Crystal	Symmetry	Theory	Result
vanadium telluride V₉Te₈	#1	r²SCAN	mean Bader effective charge QB of V 0.81 e; mean Bader effective charge QB of Te -0.91 e
chromium rhodium arsenide Cr₃RhAs₄	#10	r²SCAN	mean Bader effective charge QB of Cr 0.97 e; mean Bader effective charge QB of Rh -0.12 e; mean Bader effective charge QB of As -0.70 e